Calculated properties

Task: estimate the HSE06 result for neutral antisite Zn on the Hg sublattice (next to 2 S and 2 Te) in ordered Hg0.5Zn0.5S0.25Te0.75 in Cm (supercell size: 32 atoms, reference: pure elements) (remark: doubtful: it includes the strain energy of another functional's geometry).
Answer: E_f -0.8 eV

Q: What does MACE-MPA-0+D3(BJ) (machine-learned potential) give for Sb4Te3SeBr4 in P3m1?
A: The bulk modulus B_0 is 21 GPa.

Q: What does r²SCAN give for neutral antisite P on the In sublattice (site 5 of 7) in In7N2PAs4 in Imm2 (simulation box of 28 atoms) (remark: doubtful: a label or description may not fit the structure that was computed)?
A: The average nearest-neighbor outward relaxation at the defect site is -0.645 Å.

Task: estimate the PBEsol result for YSc2InN in P2/m.
Answer: electronic DOS in a window of about ±0.4 eV centered on the Fermi energy 0.464 states/eV per atom

Q: What does SOGGA11 give for Sr2GaSiN in P2_1/m?
A: The bulk modulus B_0 is 43 GPa.

Task: estimate the HISS result for Na3Sr2CaSb2Bi(010) in Amm2 (7.0 Å thick) (remark: doubtful: it includes the strain energy of another functional's geometry).
Answer: specific surface energy 0.7 J m-2

Q: What does r2SCAN+SOC give for YTaAl(100) in P4/nmm (8.1 Å thick) (remark: doubtful: it includes the strain energy of another functional's geometry)?
A: The specific surface energy is 1.7 J m-2.

Task: estimate the revTPSS result for CsCaHCl2 in P4/mmm.
Answer: theoretical bandgap energy 3.9 eV

Q: What does r2SCAN+rVV10 give for iron dititanate(001) in Cmcm (15.0 Å thick) (remark: doubtful: it includes the strain energy of another functional's geometry)?
A: The specific surface energy is 1.4 J m-2.

Task: estimate the HSEsol result for Y3Ru2Zn in P4/mmm.
Answer: electronic DOS in a window of about ±0.2 eV centered on the Fermi energy 0.530 states/eV per atom

Q: What does PBEsol give for Sc4HfN5 in Immm?
A: The electronic DOS in a window of about ±0.2 eV centered on the Fermi energy is 0.136 states/eV per atom, the polycrystalline shear modulus in the Voigt-Reuss-Hill approximation is 177.1 GPa, the modulus of elasticity (Hill average) is 421.7 GPa, the ν_VRH is 0.191, the longitudinal acoustic velocity (polycrystalline average) is 8.527 km s⁻¹ and the S-wave velocity of the polycrystalline material is 5.271 km s⁻¹.

Q: What does r²SCAN give for Fe4Pt in I4/m?
A: The V/N is 13 A^3/atom.

Task: estimate the PBEsol result for IrPt2(10-10) in P-3m1 (7.2 Å thick).
Answer: specific surface energy 2.3 J m-2

Task: estimate the r2SCAN+D3(BJ) result for a sheet of VTeI in P21/m (1 layer).
Answer: electron affinity 4.5 eV

Task: estimate the MS0 result for Au8Ag in I4/mmm.
Answer: electronic DOS in a window of about ±0.2 eV centered on the Fermi energy 0.289 states/eV per atom

Q: What does PBEsol give for the neutral Li interstitial in Zn2Ti3O8 in C2/m (simulation box of 26 atoms) (remark: doubtful: the moment doesn't fit the electron count, so bands are partly filled on this k-mesh)?
A: The total magnetization of the cell is 0.793 μB and the largest atomic spin magnetic moment is 0.141 μB.

Q: What does r²SCAN give for Bi substituting for Sb in La5Ni2Sb in Fmmm (1 in every 4 substituted)?
A: The energy of substitution is 0.5 eV.

Q: What does HSE06 give for neutral antisite Ge on the Pd sublattice in PdGeTe in P2_13 (supercell size: 24 atoms, reference: pure elements) (remark: doubtful: it includes the strain energy of another functional's geometry)?
A: The E_f is 1.6 eV.

Task: estimate the r²SCAN result for a neutral Sc vacancy (site 1 of 2) in YScAlN3 in P3m1 (48-atom cell) (remark: doubtful: the moment doesn't fit the electron count, so bands are partly filled on this k-mesh).
Answer: total magnetization of the cell 2.831 μB and largest atomic spin magnetic moment 0.312 μB

Task: estimate the r²SCAN result for AgHg2AlTe4 in I-42m.
Answer: theoretical largest energy gap near the Fermi level 0.508 eV and theoretical HOMO-LUMO gap 0.508 eV

Task: estimate the HSE06 result for a neutral Te vacancy (next to 6 Pb) in Pb3SnSe2Te2 in R3m (32-atom cell, from the pure elements) (remark: doubtful: it includes the strain energy of another functional's geometry).
Answer: E_f 2.2 eV

Task: estimate the PBEsol result for a neutral Ag monovacancy in Rb2AgAsS4 in P-1 (simulation box of 32 atoms).
Answer: theoretical largest energy gap near the Fermi level 1.494 eV and theoretical HOMO-LUMO gap 0.000 eV

Q: What does r²SCAN give for Fe3Co2Ni3B4 in Cm?
A: The electronic DOS in a window of about ±0.4 eV centered on the Fermi energy is 0.557 states/eV per atom, the spin polarization ratio near the Fermi energy is -47.10 % and the largest atomic spin magnetic moment is 2.509 μB.

Q: What does PBEsol give for Sr2ZnPBi in P2_1/m?
A: The theoretical bandgap energy is 0.2 eV.